{"compound": "(100)-oriented MgB₄O₇ surface", "space_group": "No. 63", "system": "O termination above B, from the bulk band edges", "method": "hybrid DFT (HSE06)", "VBM depth below vacuum [eV]": 11.14}
{"compound": "ZnAsF₅", "space_group": "No. 15", "system": "fluorine interstitial, defect formation energy minimized over growth conditions", "method": "r2SCAN with HSE06 band edges", "defect formation energy ΔH_D,q (q = +1, E_F = E_V) [eV]": -2.44, "defect formation energy ΔH_D,q (q = -1, E_F = E_V) [eV]": 3.50}
{"compound": "Ti₈ON₇", "space_group": "No. 225", "system": "dilute-limit Te incorporation", "method": "DFT (r2SCAN)", "remark": "it replaces O", "solution energy E_sol at solute saturation [eV]": 7.80, "volume change ΔV [Å³ per solute atom]": 21.4}
{"compound": "(110)-oriented Ca₃MgTe₄ surface", "space_group": "No. 123", "system": "Ca₃MgTe₄ termination above Ca₃MgTe₄, from the bulk band edges", "method": "hybrid DFT (HSE06)", "VBM depth below vacuum [eV]": 4.86}